Calculated properties

Compound; System; Functional; Remark; Result
Ru_3 cluster on Si(100)-(2×1) with F on both dimer atoms, one apiece; most stable isomer identified, with any surface reaction; r2SCAN+rVV10; "an atom lies within the surface; it reacts with the surface, and a lower structure may well be missing"; "shortest Ru-Ru internuclear distance in the cluster 2.83 angstrom; nearest-neighbour distance to surface Si 2.31 angstrom; Q_Bader of the cluster -2.52 e; net spin magnetization of the cluster by Hirshfeld partitioning 0.0 μB; cluster–support adhesion energy, E_adh (gas-phase cluster fixed in the adsorbed geometry as reference, positive for binding) 12.42 eV"
a 3-atom Ru cluster on a free monolayer of MoS2, with one top S in 16 missing; lowest heaped or upright form; r2SCAN+rVV10; -; "shortest Ru-Ru internuclear distance in the cluster 2.21 angstrom; nearest-neighbour distance to surface S 2.33 angstrom; Q_Bader of the cluster 0.31 e; net spin magnetization of the cluster by Hirshfeld partitioning 3.8 μB; cluster–support adhesion energy, E_adh (gas-phase cluster fixed in the adsorbed geometry as reference, positive for binding) 5.53 eV"
a 4-atom Ru cluster on graphene; lowest flat-lying form; r2SCAN+rVV10; -; "shortest Ru-Ru internuclear distance in the cluster 2.25 angstrom; nearest-neighbour distance to surface C 2.17 angstrom; Q_Bader of the cluster 0.80 e; net spin magnetization of the cluster by Hirshfeld partitioning 0.0 μB; cluster–support adhesion energy, E_adh (gas-phase cluster fixed in the adsorbed geometry as reference, positive for binding) 1.70 eV"
Ru_2 cluster adsorbed on Ti(0001); most stable isomer lying flat on the surface; DFT (PBEsol); "includes a change of the slab's own moment; the program warned about an electronic state; the slab's magnetism may be an artefact"; "shortest Ru-Ru internuclear distance in the cluster 2.90 angstrom; nearest-neighbour distance to surface Ti 2.25 angstrom; net spin magnetization of the cluster by Hirshfeld partitioning 0.0 μB; cluster–support adhesion energy, E_adh (gas-phase cluster fixed in the adsorbed geometry as reference, positive for binding) 13.66 eV"
3-atom Ru cluster on bare C54-TiSi2(001); most stable isomer identified, with any surface reaction; r2SCAN+rVV10; "may include a change of the surface itself; it reacts with the surface, and a lower structure may well be missing; the thin slab distorts; the surface is metastable, as it has a lower form"; "shortest Ru-Ru internuclear distance in the cluster 2.61 angstrom; nearest-neighbour distance to surface Si 2.21 angstrom; Q_Bader of the cluster -3.53 e; net spin magnetization of the cluster by Hirshfeld partitioning 0.0 μB; cluster–support adhesion energy, E_adh (gas-phase cluster fixed in the adsorbed geometry as reference, positive for binding) 16.72 eV"
a 4-atom Ru cluster on bare β-Si3N4(0001); lowest heaped or upright form; r2SCAN+rVV10; the surface is metastable, as it has a lower form; "shortest Ru-Ru internuclear distance in the cluster 2.33 angstrom; nearest-neighbour distance to surface N 1.92 angstrom; Q_Bader of the cluster 0.35 e; net spin magnetization of the cluster by Hirshfeld partitioning 3.8 μB; cluster–support adhesion energy, E_adh (gas-phase cluster fixed in the adsorbed geometry as reference, positive for binding) 11.97 eV"
Ru_5 cluster adsorbed on Mo(110); minimum-energy piled-up or vertical arrangement; r2SCAN+rVV10; -; "shortest Ru-Ru internuclear distance in the cluster 2.46 angstrom; nearest-neighbour distance to surface Mo 2.44 angstrom; Q_Bader of the cluster -1.56 e; net spin magnetization of the cluster by Hirshfeld partitioning 1.0 μB; cluster–support adhesion energy, E_adh (gas-phase cluster fixed in the adsorbed geometry as reference, positive for binding) 16.06 eV"
m-HfO2(-111)-supported Ru_4 cluster (bare support); minimum-energy piled-up or vertical arrangement; r2SCAN+rVV10; -; "shortest Ru-Ru internuclear distance in the cluster 2.30 angstrom; nearest-neighbour distance to surface O 2.15 angstrom; Q_Bader of the cluster 0.26 e; net spin magnetization of the cluster by Hirshfeld partitioning 5.8 μB; cluster–support adhesion energy, E_adh (gas-phase cluster fixed in the adsorbed geometry as reference, positive for binding) 5.95 eV"
a 6-atom Ru cluster on α-cristobalite SiO2(101) with 4.9 single silanols per nm²; lowest heaped or upright form; r2SCAN+rVV10; may include a change of the surface itself; "shortest Ru-Ru internuclear distance in the cluster 2.26 angstrom; nearest-neighbour distance to surface O 2.17 angstrom; Q_Bader of the cluster 0.42 e; net spin magnetization of the cluster by Hirshfeld partitioning 2.1 μB; cluster–support adhesion energy, E_adh (gas-phase cluster fixed in the adsorbed geometry as reference, positive for binding) 2.58 eV"
a 4-atom Ru cluster on bare cubic TaN(100), distorted; lowest heaped or upright form; DFT (PBEsol); a soft, vacancy-free slab, unlike the real crystal; "shortest Ru-Ru internuclear distance in the cluster 2.37 angstrom; nearest-neighbour distance to surface N 1.96 angstrom; Q_Bader of the cluster -1.04 e; net spin magnetization of the cluster by Hirshfeld partitioning 0.0 μB; cluster–support adhesion energy, E_adh (gas-phase cluster fixed in the adsorbed geometry as reference, positive for binding) 11.53 eV"
a 6-atom Ru cluster on bare α-MoO3(010); lowest heaped or upright form; r2SCAN+rVV10; -; "shortest Ru-Ru internuclear distance in the cluster 2.24 angstrom; nearest-neighbour distance to surface O 1.97 angstrom; Q_Bader of the cluster 2.18 e; net spin magnetization of the cluster by Hirshfeld partitioning 0.0 μB; cluster–support adhesion energy, E_adh (gas-phase cluster fixed in the adsorbed geometry as reference, positive for binding) 8.18 eV"
Ru_4/TiC(100) (clean surface); minimum-energy piled-up or vertical arrangement; r2SCAN+rVV10; its magnetic state differs between methods; "shortest Ru-Ru internuclear distance in the cluster 2.32 angstrom; nearest-neighbour distance to surface C 1.92 angstrom; Q_Bader of the cluster 0.01 e; net spin magnetization of the cluster by Hirshfeld partitioning 5.8 μB; cluster–support adhesion energy, E_adh (gas-phase cluster fixed in the adsorbed geometry as reference, positive for binding) 8.65 eV"
Ru_4 adsorbed on a 2D h-BN monolayer; minimum-energy piled-up or vertical arrangement; r2SCAN+rVV10; -; "shortest Ru-Ru internuclear distance in the cluster 2.26 angstrom; nearest-neighbour distance to surface N 2.21 angstrom; Q_Bader of the cluster 0.31 e; net spin magnetization of the cluster by Hirshfeld partitioning 3.9 μB; cluster–support adhesion energy, E_adh (gas-phase cluster fixed in the adsorbed geometry as reference, positive for binding) 2.08 eV"
a 3-atom Ru cluster on Cu(100); lowest flat-lying form; r2SCAN+rVV10; -; "shortest Ru-Ru internuclear distance in the cluster 2.35 angstrom; nearest-neighbour distance to surface Cu 2.49 angstrom; Q_Bader of the cluster -0.13 e; net spin magnetization of the cluster by Hirshfeld partitioning 5.4 μB; cluster–support adhesion energy, E_adh (gas-phase cluster fixed in the adsorbed geometry as reference, positive for binding) 8.44 eV"
Ru_6 cluster on a 1T-SnS2 monolayer; minimum-energy piled-up or vertical arrangement; r2SCAN+rVV10; -; "shortest Ru-Ru internuclear distance in the cluster 2.35 angstrom; nearest-neighbour distance to surface S 2.19 angstrom; Q_Bader of the cluster 1.40 e; net spin magnetization of the cluster by Hirshfeld partitioning 5.3 μB; cluster–support adhesion energy, E_adh (gas-phase cluster fixed in the adsorbed geometry as reference, positive for binding) 11.77 eV"
a 3-atom Ru cluster on bare ZrN(100); lowest heaped or upright form; r2SCAN+rVV10; the program warned about an electronic state; "shortest Ru-Ru internuclear distance in the cluster 2.35 angstrom; nearest-neighbour distance to surface N 2.01 angstrom; Q_Bader of the cluster -1.42 e; net spin magnetization of the cluster by Hirshfeld partitioning 3.0 μB; cluster–support adhesion energy, E_adh (gas-phase cluster fixed in the adsorbed geometry as reference, positive for binding) 7.96 eV"